transition-state theory on r²SCAN+rVV10 run on bare (100) face of TiN, reaction Ru(EtCp)2 → C14H17Ru* + H* (by C-H scission, on the surface's metal atoms; Ru(EtCp)2 = bis(ethylcyclopentadienyl)ruthenium) at a full inhibitor layer of CF3C2H4SH (bound by CF3C2H4SH → C3H4SF3* + ½ H2; 5.6 per nm²), 1.78 nm² cell, gas at 10 Pa (remark: not checked against measurements; from a constrained structure, not a true saddle; with estimated vibrations) finished: Arrhenius E_a of the reaction from the adsorbed state at 250 °C = 6.36 eV, lg(A/s⁻¹) for the forward reaction of the adsorbed reactant, T = 250 °C = 13.5, decadic logarithm of the rate coefficient in s⁻¹ for reaction out of the adsorbed state at 250 °C = -47.7, lg of the reactive collision probability at the surface at 250 °C = -60.4
transition-state theory on rev-vdW-DF2//r²SCAN+rVV10 run on clean copper (111) surface, reaction [C4H7O2]* + Ru(tmm)(CO)3 → [C4H7O2]Ru(tmm)(CO)2* + CO (Ru(tmm)(CO)3 = tricarbonyl(trimethylenemethane)ruthenium) at a full inhibitor layer of butanoic acid (bound by nPrCOOH → C4H7O2* + ½ H2; 6.1 per nm²), less one molecule per cell,, 1.48 nm² cell, gas at 10 Pa (remark: not checked against measurements; an unconfirmed saddle; with estimated vibrations) finished: Arrhenius E_a of the reaction from the adsorbed state at 250 °C = 2.43 eV, decadic logarithm of the rate coefficient in s⁻¹ for reaction out of the adsorbed state at 250 °C = -10.9, log10(k_rev/s⁻¹) at 250 °C = 6.1, lg of the reactive collision probability at the surface at 250 °C = -26.4